Calculated properties

PBE run on V₅Ge₃ (space group No. 140) finished: DOS within ~0.4 eV of E_F = 0.767 states/eV per atom
rev-vdW-DF2 run on spinel trichromium tetroxide (space group No. 227), pressurized to 8 GPa finished: DOS within ~0.4 eV of E_F = 0.377 states/eV per atom, degree of spin polarisation around E_F = -88.52 %, largest single-site spin moment (m_max) = 3.062 μB
rev-vdW-DF2 run on Hf₂Si₄C₃Ge₃ (space group No. 156) finished: DOS within ~0.4 eV of E_F = 0.419 states/eV per atom
PBEsol run on Au4Pd5Sn3 (space group P3m1), on the lattice of Au4Cu5Sn3 finished: DOS within ~0.4 eV of E_F = 0.381 states/eV per atom
PBEsol run on Ti3NiSi8 (space group Cmmm), on the lattice of Co3NiSi8 finished: DOS within ~0.4 eV of E_F = 0.486 states/eV per atom
PBE run on orthorhombic TiNiSi (space group Pnma) finished: DOS within ~0.4 eV of E_F = 0.529 states/eV per atom
PBE+D3(BJ) run on NbMoS2Se2 (space group Pm) (remark: doubtful) finished: DOS within ~0.4 eV of E_F = 0.499 states/eV per atom
r²SCAN+rVV10 run on NbWMo₂Se₈ (space group No. 156), under biaxial strain of -3% in the (0001) plane finished: DOS within ~0.4 eV of E_F = 0.237 states/eV per atom